Within rev-vdW-DF2, hexagonal WReTe4 (P-6m2, #187) is found to have a volume of 25.7 Å³/atom.